compound & symmetry & case & functional & remark & result \\
\hline
InGaZnO$_4$ & P2/m, No. 10 & $\mathrm{V_{Zn}}$–$\mathrm{V_{O}}$ complex, Ga and Zn ordered in rows, charge 0, on the O site with 2 Ga at 1.88 to 2.15 Å and 2 Zn at 1.97 Å, atom: O with 2 Ga at 1.88 to 1.95 Å and 2 Zn at 2.12 to 2.15 Å, 2.3 Å from the defect & HSE06 ΔSCF on r2SCAN geometries & such values missed their lab check & O 1s binding energy shift with respect to the corresponding site in the pristine bulk 0.96 eV; O 1s XPS chemical shift vs. the mean of all oxygen sites in the defect-free crystal 1.02 eV \\
amorphous HfO2 with 6.7 OH per nm² & - & reaction O-H* + Ru(EtCp)2 → O-Ru(EtCp)* + EtCpH (Ru(EtCp)2 = bis(ethylcyclopentadienyl)ruthenium) at a full inhibitor layer of (dimethylamino)trimethylsilane (bound by SiMe3(NMe2) + H* → SiC3H9* + C2H7N; 2.5 per nm²), 1.19 nm² cell & r2SCAN+rVV10 & not checked against measurements; an unconfirmed saddle; one patch of a glass that a learned potential made & E$_{TS}$ relative to the separated reactants 2.22 eV; energy barrier with respect to the adsorbed state 3.11 eV; ΔE‡ shift of the TS level by the inhibitor (inhibited − uninhibited, best site on each) 1.55 eV \\
clean TiO$_2$-terminated (001) surface of tetragonal SrTiO$_3$ & - & etch step CH3Cl(g) → CH3 (on 1 O) + Cl (on 1 Ti) (CH3Cl breaking its C-Cl bond), 1.21 nm² surface cell & r2SCAN+rVV10 & not checked against measurements & adsorption energy of the unreacted molecule (negative = exothermic) -0.66 eV; ΔE from the separated reactants to the product -1.48 eV \\
reaction in which Br$_2$ oxidizes the Si-Si bond of the silicon model cluster Si(SiH$_3$)F$_2$-SiH$_3$ in water & - & +3 explicit H2O, 1 M etchant, 1-step oxidation & ωB97M-V/SMD//B3LYP-D4 & this method missed its lab check; the change with temperature is unreliable & activation free energy at 80 °C (largest rise from the reactants or any earlier minimum) 87.9 kJ mol⁻¹; log₁₀(k$_{TST}$/s⁻¹) per bond (80 °C, [etchant] = 1 M) -0.1 \\
polar orthorhombic Hf$_{0.5}$Zr$_{0.5}$O$_2$ (space group 29) with cation-site Er at 6.25% and compensating O vacancies on 1.56% of the O sublattice & - & (111) film, biaxial strain ε = +2%, one quasi-random cation arrangement in a Hf$_{15}$Zr$_{15}$Er$_2$O$_{63}$ cell & r2SCAN+rVV10 & - & volume per cation 34.58 Å3; average polar anion displacement relative to the fluorite structure 0.249 angstrom; average in-plane stress (positive = tensile, negative = compressive) 6.4 GPa \\
amorphous In-Ga oxide (In:Ga = 3:1) & - & O atom (bonded to 2 In and 1 Ga; 3.12 Å from the defect) at an O vacancy (charge +2; the missing O was bonded to 3 In; nearest metals In at 2.3 Å, In at 2.5 Å, In at 2.6 Å, In at 2.6 Å and Ga at 3.5 Å) & LAK on r2SCAN geometries & such values missed their lab check; a learned potential made the glass; the sign means little, as η is near 1 & NQCC C_Q for ¹⁷O -4.44 MHz \\
gaseous Pt(CH3)3Cp & - & - & PBE0-D3(BJ) & - & minimum Pt–C distance between the central atom and the ligands 2.048 angstrom; max. Pt-C bond length in the coordination sphere of the central Pt 2.32 angstrom; IAO atomic charge at the Pt center 1.02 e; Bader partial charge on the central platinum atom 0.53 e \\
Mg at the Mo(110)/Ru(0001) coincidence interface & - & on the Mo site 1.2 Å from the interface, 1 solute atom per 1.05 nm², 15:16 surface cell match, 24.7° rotation, Ru strained by 3% and 0.9% & r²SCAN & not checked against measurements; an idealized interface, with no sites tried inside the Ru & E$_{seg}$ vs. substitutional solute in bulk Mo (E$_{seg}$ < 0: segregation favored) -0.37 eV \\